Within r2SCAN meta-GGA, an O atom (bonded to 2 Ga and 1 Zn; 2.67 Å from the defect) at interstitial H (charge -1; as H on metal; nearest metals Zn at 1.7 Å, Zn at 1.7 Å, Ga at 2.8 Å, Ga at 3.0 Å and Ga at 3.4 Å) in amorphous mixed oxide of indium, gallium and zinc in the atomic proportions 1:3:2 (remark: not checked against measurements; a learned potential made the glass; usually not the lowest form at this charge; without the cell's charged background, about 0.2 eV higher per unit of positive charge; with the core hole its sign may differ) is found to have an initial-state O 1s core-level binding energy shift relative to the O average in the defect-free film of 0.22 eV and an O 1s binding energy shift in the initial-state approximation, relative to the same atom without the defect of -0.06 eV.

Within PBEsol ΔSCF on r2SCAN geometries, interstitial Si in alpha-quartz SiO2 [P3221] (charge +2, atom: O with 3 Si at 1.74 to 1.78 Å, 1.8 Å from the defect) (remark: such values missed their lab check) is found to have a binding-energy shift of the O 1s photoemission peak from its position in the defect-free material of 3.48 eV.

AlN (aluminum nitride) [P63mc] (wurtzite phase, tensile loading in the [0001] direction under 8 GPa constant confining pressure, remaining stresses relaxed, stress and strain measured from the hydrostatically compressed state) was studied in r2SCAN meta-GGA, where its lateral strain in the [2-1-10] direction at 15% elongation equals -1.7 %, its lateral strain in the [2-1-10] direction at 17.5% elongation equals -1.7 %, its lateral strain in the [2-1-10] direction at 20% elongation equals -1.6 % and its lateral strain in the [2-1-10] direction at 22.5% elongation equals -1.4 %.

the bond scission of adsorbed CH2NH2 that gives CH2* and NH2* on Si-terminated C54-type TiSi2(111) was studied in optB88-vdW//rev-vdW-DF2 (remark: the same calculation in rev-vdW-DF2 missed its lab check), where its reaction barrier measured from the adsorbed reactant equals 1.19 eV.

Within CCSD(T)//ωB97X-D3(BJ), the gas-phase dissociative electron attachment e⁻ + PH2Ph → PHPh + H⁻ (remark: not checked against measurements) is found to have a thermochemical onset at 0 K of 2.53 eV.

An O atom (bonded to 2 In and 1 Zn at 1.94 to 2.13 Å) in amorphous mixed oxide of indium, gallium and zinc in the atomic proportions 3:1:2 (quenched, defect-free, sample ID 7) was studied in HSE06 on r2SCAN geometries (remark: such values missed their lab check; a learned potential made the glass), where its ¹⁷O quadrupolar coupling constant C_Q equals -2.34 MHz.

Within optB88-vdW//rev-vdW-DF2, Al(N(CH3)3)* → Al* + N(CH3)3* on the Ni(111) surface (remark: the same calculation in rev-vdW-DF2 missed its lab check) is found to have a reaction barrier measured from the adsorbed reactant of 0.91 eV.

The reaction Mg* + 2 Cl* + CO(g) → Mg vacancy + MgCl2(CO)(g) at a top Mg atom (originally bonded to 5 Cl) on MgCl2(10-14) (1.56 nm² cell) was studied in HSE06-D3(BJ)//r2SCAN+rVV10 (remark: not checked against measurements), where its ΔE_rxn per atom removed (overall reaction) equals 3.03 eV.

Within DFT-LDA, rutile TiO2 with 2 B for Ti and 1 O vacancy in 8 formula units (lowest arrangement found, stress-free, space group P1, the ideal rutile cell's axes a ≤ b) (remark: the same calculation in PBEsol on the r2SCAN+rVV10 structure missed its lab check; the rutile cell is probably only metastable) is found to have a high-frequency dielectric constant along a of 5.25, an ε∞ along b of 5.06 and a high-frequency dielectric constant along c of 6.56.

OH⁻-induced splitting of Sn(OH)2F-OSn(OH)3 (SnO2 model cluster) at its Sn–O bond under aqueous conditions (hydrolysis reaction, 3 additional explicit waters, etchant concentration 1 mol/L) was studied in ωB97M-V/C-PCM//B3LYP-D4 (remark: this method missed its lab check; the change with temperature is unreliable; the metal has fewer neighbors than in many solids, so may react far more easily than its film; the metal may hold too few waters; ωB97M-V's barriers on metals are below measured ones; forms with a further bridge, which can be much lower, were left out), where its common logarithm of the transition-state theory (TST) rate per bond per second in 1 molar etchant at 80 °C equals 5.8.

Within r2SCAN+rVV10, the reaction Si-C + HBr → Si-Br + H-C of one molecule with one Si-C bond in amorphous hydrogenated silicon carbonitride (a-SiCN:H) containing 39 at.% hydrogen (Si36N22C28H54 model) (at one 1.89 Å bond picked for a low transition state, with the attacked Si bonded to 1 H, 2 N and 1 C, and the leaving C to 1 H and 3 Si at angles of 99°, 112° and 124° to the bond, in the product) (remark: the glass is a bond-switching model) is found to have a Bader charge on the attacked Si atom of 2.84 e, a q_Bader(leaving C) of -1.33 e, an atoms-in-molecules (AIM) net charge of the molecule's bromine of -0.70 e and a net atomic charge of the transferred H from Bader analysis of -0.02 e.

the aqueous oxidation of the Si-Si bond of SiH(SiH3)(OH)-SiH3 (a cluster model of silicon) by H2O2 (3 further explicit waters, etchant at 1 mol/L, one-step oxidation) was studied in ωB97M-V/SMD//B3LYP-D4 (remark: this method missed its lab check), where its Gibbs free energy of the reactant complex relative to the separated reactants at 25 °C equals 23.3 kJ/mol, its Gibbs energy of the transition state relative to the separated reactants (2 Si-O bonds form, Si-Si breaks, O-O breaks and 2 H transfers, 25 °C) equals 107.2 kJ/mol and its product-complex free energy at 25 °C, referenced to the free reactants equals -511.6 kJ/mol.

Ni diffusion along the Σ9 (221)[1-10] symmetric tilt grain boundary in fcc Ag was studied in r2SCAN meta-GGA (remark: this method missed its lab check; may depend on the cell's width), where its minimum activation energy over directions, referenced to bulk diffusion equals -0.93 eV and its Ea,gb(min) − Ea,bulk + ΔE_seg equals -0.99 eV.

Within HSE06-D3//r2SCAN+rVV10, In(NMe2)3 adsorbed on bare bixbyite In2O3(111) (molecular adsorbate, areal density 0.56 nm⁻²) (remark: not checked against measurements; counts from the monomer, though the vapour can be largely dimers) is found to have an adsorption energy (negative if bound) of -4.02 eV.

Within a mean-field microkinetic model on RPBE//rev-vdW-DF2 (worse than guessing on published processes), plasma-free ALD of iridium on (111)-oriented iridium using ethylcyclopentadienyl iridium dicarbonyl and then N2O (doses: 10 Pa for 2 s then 100 Pa for 10 s, with 5 s purges) (remark: this model missed its lab check; the precursor already loosens a ligand as it lands; the model has no sink for the precursor's carbon, so any that stays limits growth; self-limited growth, with solid C favoured) is found to have a net Ir deposition per ALD cycle at 300 °C of 0.47 atoms/nm².

Within HSE06 on r2SCAN geometries, an O atom (bonded to 2 In and 1 Zn; 2.91 Å from the defect) at an O vacancy holding two H (charge +2; as one H on metal and a hydroxyl; the missing O was bonded to 1 In, 1 Ga and 2 Zn; nearest metals Ga at 1.8 Å, Zn at 2.1 Å, In at 2.5 Å, Zn at 2.9 Å and Zn at 3.5 Å) in amorphous In-Ga-Zn oxide (In:Ga:Zn = 4:2:3) (remark: such values missed their lab check; a learned potential made the glass) is found to have a ¹⁷O quadrupolar coupling constant C_Q of 4.98 MHz.

SiHBr adsorbed on the (110) facet of Mo3Si with Si as the terminating layer was studied in rev-vdW-DF2 (remark: some starts fell apart, so it may be short-lived), where its shortest bond from adsorbate Si to surface Si equals 2.41 angstrom, its d_min(Si–Mo), adsorbate Si to surface Mo equals 2.44 angstrom, its d_min(H–Mo), adsorbate H to surface Mo equals 1.83 angstrom, its Si-H bond length of the adsorbed species equals 1.70 angstrom and its Si-Br bond length of the adsorbed species equals 2.23 angstrom.

Within LAK on r2SCAN geometries, a Zn atom (bonded to 4 O at 1.89 to 2.04 Å) in amorphous In-Zn mixed oxide with a molar In-to-Zn ratio of 1:2 (quenched, defect-free, sample ID 1) (remark: such values missed their lab check; a learned potential made the glass) is found to have a ⁶⁷Zn quadrupolar coupling constant C_Q of -18.4 MHz.

Within PBE0-D3(BJ)/SMD//B3LYP-D4 with no outer waters and a literature proton hydration energy, the aqueous half-reaction [Cu(C10H12N2O8)]²⁻ + H2O + e⁻ ⇌ [Cu(C10H12N2O8)(H2O)]³⁻ (ligand, in any protonation state: ethylenediaminetetraacetate) (remark: the same calculation in ωB97M-V/SMD missed its lab check; the method's mean absolute error on like measurements is 0.38 V) is found to have a standard half-cell reduction potential versus SHE of -1.01 V.

gaseous BMe(AsH3) (name: (arsine)(methyl)boron) was studied in PBE0-D3(BJ)//ωB97X-D3(BJ) (remark: not checked against measurements; a ground state's spin is unsure; the ion is at best metastable), where its EA_adiab equals 0.40 eV.

Te(iPr)2 adsorbed on hydroxylated α-Al2O3(0001), with 15.3 bridging OH per nm² (coverage 0.73 per nm², intact) was studied in RPBE-D3//r2SCAN+rVV10 (remark: not checked against measurements), where its adsorption energy (negative if bound) equals -0.82 eV.

Pca2₁ ZrO2 with 6.25% Ce on the cation sites ((001)-oriented film at -2% epitaxial strain, biaxial, one Zr30Ce2O64 special quasirandom structure, uniform switching through the t-phase) was studied in r2SCAN+rVV10 (remark: not checked against measurements), where its polarization switching barrier equals 34.8 meV per formula unit, its energy of the polarization-reversed state with respect to the starting state, for a fixed dopant arrangement equals 2.8 meV per formula unit and its Psp (half the switching charge along c) equals 57.3 μC/cm².

Within ωB97M-V/SMD//B3LYP-D4, the aqueous oxidation of the Si-Si bond of SiH2(OH)-SiH2CH3 (a cluster model of carbon-doped silicon) by H2O2 (multistep oxidation in 1 M etchant with 3 extra explicit solvent waters) (remark: this method missed its lab check) is found to have a Gibbs free energy of the reactant complex relative to the separated reactants at 25 °C of 25.7 kJ/mol, a free energy of TS1 with respect to the isolated reactants at 25 °C (Si–O formation with 2 H transfers) of 87.1 kJ/mol, a Gibbs free energy of the intermediate (adduct) relative to the separated reactants at 25 °C of 86.3 kJ/mol, a free energy of the second transition state (Si–O bond forming, Si–Si and O–O bonds breaking, hydrogen transfer) with respect to the isolated reactants at 25 °C of 114.0 kJ/mol and a product-complex free energy at 25 °C, referenced to the free reactants of -529.7 kJ/mol.

Within ωB97M-V//ωB97X-D3(BJ), the gas-phase dissociative ionization e⁻ + Si(NEtMe)(OMe)2 → Si(NEtMe)(OMe) + OCH3⁺ (rearranged) + 2 e⁻ (remark: not checked against measurements) is found to have a thermochemical onset at 0 K of 9.76 eV.